Simulation summary

Q: What does ωB97M-V//r2SCAN+rVV10 give for the reaction O-H* + HfI4 → O-HfI3* + HI at a full inhibitor layer of butanethiol (bound by BuSH + OH* → C4H9S* + H2O; 3.3 per nm²), less one molecule per cell, on amorphous HfO$_{2}$ with 6.7×10¹⁴ OH/cm² (supercell area of 1.19 nm²) (remark: not checked against measurements; one patch of a glass that a learned potential made; the separated products may be too high)?
A: The ΔE$_{r}$ for non-interacting reactants going to non-interacting products is -0.76 eV.

Task: estimate the DFT-r2SCAN result for the Σ11 (332)[1-10] symmetric tilt grain boundary in CsCl-type IrAl.
Answer: r$_{void}$,max (void center to nearest nucleus) 2.03 Å